LDA run on polar orthorhombic HfO₂ (space group 29) with cation-site Sc at 6.25% and compensating O vacancies on 1.56% of the O sublattice, (001)-oriented film, ε = -2% (biaxial), one Hf₃₀Sc₂O₆₃ special quasirandom structure, monodomain, x1 along the long cell axis, x3 along P referenced to fluorite (remark: not checked against measurements) finished: piezoelectric constant e33 = -0.80 C/m², piezoelectric constant e31 = -0.55 C/m², piezoelectric constant e32 = -1.36 C/m², piezoelectric constant e15 = 0.04 C/m², piezoelectric constant e24 = 0.83 C/m²
HSE06+rVV10 on r2SCAN+rVV10 geometries run on single Pt atom on free-standing monolayer 1H-MoS₂ with a V_MoS3 vacancy complex (one Mo and three neighbouring S, cut from the upper face), deposited from above, final relaxed position, 77 atoms in the periodic sheet finished: highest filled level relative to the vacuum (on the atom's side) = -6.09 eV, lowest empty level relative to the vacuum (on the atom's side) = -4.97 eV
r2SCAN ΔSCF on r2SCAN+rVV10 geometries run on gaseous tris(acetylacetonato)rhodium (Rh(acac)3), C atom (bonded to 3 H and C; one of 6 alike), free gas-phase molecule (remark: its lab check passed, but lacked some of these elements) finished: core-level C 1s binding energy (from the vacuum level, calibrated to one measured line) = 290.36 eV, core-level C 1s binding-energy shift (relative to C bonded to 4 H in gaseous CH4) = -0.48 eV, initial-state part of the C 1s shift (relative to C bonded to 4 H in gaseous CH4) = 0.49 eV, final-state (screening) part of the C 1s shift (relative to C bonded to 4 H in gaseous CH4) = -0.97 eV
r2SCAN ΔSCF on HSE06 geometries run on orthorhombic Hf0.5Zr0.5O2(100) on amorphous SiO2, O atom (bonded to 1 Si at 1.65 Å, 1 Hf at 2.22 Å and 1 Zr at 2.30 Å; 3.8 Å from the defect's centre; at the interface) at an O vacancy (charge +2; 0.4 Å into the orthorhombic Hf0.5Zr0.5O2 from the interface) in a stack (remark: atoms' shifts narrowly missed their lab check; one small model of the interface; the alloy is an ordered stand-in; atoms move off their sites) finished: core-level O 1s binding-energy shift (relative to the same atom without the defect) = 1.03 eV
rev-vdW-DF2 run on one Ag atom in Ru(101̄0) (substitutional site, top surface layer) (remark: this method missed its lab check on pure metals) finished: substitution energy (Ag taken from solid Ag, Ru returned to solid Ru) = 0.01 eV, segregation energy (from the like site 4.6 Å deep, negative if this site is favored) = -1.72 eV
LDA on r2SCAN+rVV10 geometries run on shorted PbTiO₃-based FeCAP (P4mm phase, (001) orientation) with Pt(001) electrodes, 16 cation planes thick, ending in TiO2 below and PbO above, fcc Pt strained to fit the film, abrupt single-domain model, polarized away from the top interface (remark: not checked against measurements; a band edge is near the Fermi level in r2SCAN+rVV10, so carriers may spill into the film) finished: out-of-plane electric field in the film (negative if it opposes the polarization) = -3.4 MV/cm
rev-vdW-DF2//r2SCAN+rVV10 run on surface of amorphous HfO₂, initially clean, with HBr adsorbed at an areal density of 5.0 nm⁻², reaction HBr(g) → HBr(surface, split or whole), surface area of 1.20 nm² per cell (remark: not checked against measurements; a rebuilt layer, which a real surface needn't reach; one patch of a glass that a learned potential made) finished: mean reaction energy (from zero up to this coverage) = -1.41 eV, mean reaction energy (from 2.5 per nm² up to this coverage) = -0.96 eV
DD-r2SCAN run on zinc-blende indium(III) phosphide, vacant indium site (VIn), total magnetic moment 1 μB for q = 0 and 2 μB for q = -1, metastable configuration at q = 0 (remark: the same atoms are lower as another defect; may be a broken-symmetry spin state; the spin is unsure; other motions may carry the capture; from an extrapolated curve; such barriers missed their lab check, and real ones can be far lower) finished: Marcus capture barrier (electron capture at charge 0) = 0.43 eV